Calculated properties

HSE06+D3(BJ)//r²SCAN+rVV10 gives a single tin adatom supported on monolayer HfS₂ in the 1T phase (without surface reaction) (remark: the same calculation in r2SCAN+rVV10 missed its lab check; the program warned about an electronic state) a binding energy relative to the free atom (positive = bound) of 1.93 eV.
RPBE gives a single Zn adatom on Ru(0001), with a quarter layer of O in hcp hollows (2×2) (without surface reaction) (remark: the same calculation in r2SCAN+rVV10 missed its lab check) a binding energy relative to the free atom (positive = bound) of 0.66 eV.